First-principles data

crystal & space group & case & method & remark & surface energy γ [J m⁻²] \\
\hline
CoNiSi$_4$ & #59 & (100) facet, film 7.5 angstroms in thickness & LDA & doubtful: it includes the strain energy of another functional's geometry & 2.00 \\
beta-N$_4$Sn$_3$ & #176 & (0001) facet, film 8.6 angstroms in thickness & r2SCAN & - & 1.84 \\
O$_5$Ta$_2$ & #59 & (010) facet, film 19.5 angstroms in thickness & vdW-DF-C09 & doubtful: it includes the strain energy of another functional's geometry & 0.98 \\
LiMg2Pt & Fm-3m & (110) surface, 11.3 Å film & PBEsol & - & 1.10 \\
CuGaSTe & #160 & (11-20) facet, film 4.0 angstroms in thickness & PBEsol & - & 0.28 \\
CGeSn$_2$ & #156 & (11-20) facet, film 7.9 angstroms in thickness & PBE & - & 0.35 \\
SiTi & #225 & (110) facet, film 10.7 angstroms in thickness & PBEsol & - & 2.20 \\
NiW & #123 & (110) facet, film 11.3 angstroms in thickness & PBEsol & - & 3.07 \\
ordered Mg$_{0.5}$CdZn$_{0.5}$SO & #38 & (110) facet, film 8.7 angstroms in thickness & r2SCAN & doubtful: it includes the strain energy of another functional's geometry & 0.77 \\
CuPt-type GaAs$_{0.5}$Sb$_{0.5}$ & - & (11-20) facet, film 8.5 angstroms in thickness & PBE & - & 0.44 \\
Al$_2$LiRh & #225 & (110) facet, film 12.7 angstroms in thickness & PBEsol & - & 1.50 \\
TaVO5 & P21/m & (010) surface, 7.4 Å film & r2SCAN & - & 0.64 \\
hcp Sc & - & (0001) facet, film 10.2 angstroms in thickness & PBE & doubtful: it includes the strain energy of another functional's geometry & 1.28 \\
CoO$_4$Sb & #119 & (100) facet, film 3.9 angstroms in thickness & PBE & - & 0.74 \\
MoN$_2$Ti & #164 & (10-10) facet, film 12.2 angstroms in thickness & rVV10 & doubtful: it includes the strain energy of another functional's geometry & 2.31 \\
cubic HgTe & #216 & (110) facet, film 14.1 angstroms in thickness & LAK & doubtful: it includes the strain energy of another functional's geometry & 0.15 \\